Computed values

With r2SCAN, we obtain for interstitial chlorine (Cl_i) diffusion in orthorhombic NiSi (space group Pnma) (kick-out configuration with Cl in place of Si at the energy minimum, taken at the highest saddle for 3D migration, with 3 Ni and 2 Si around Cl and host Si away from the lattice positions) a shortest Cl-Ni distance of 2.10 Å, a shortest Cl-Si distance of 2.47 Å, a distance of Cl from the nearest ideal Si site (a vacated one) of 1.20 Å and a length of Cl's hop of 1.52 Å.

With r2SCAN, we obtain for Cl_i in cubic NiAl (space group Pm-3m) (most favorable position, Cl surrounded by 2 Ni and 2 Al atoms) a shortest Cl-Ni distance of 2.07 Å, a shortest Cl-Al distance of 2.12 Å and a distance of Cl from the nearest ideal Al site of 1.58 Å.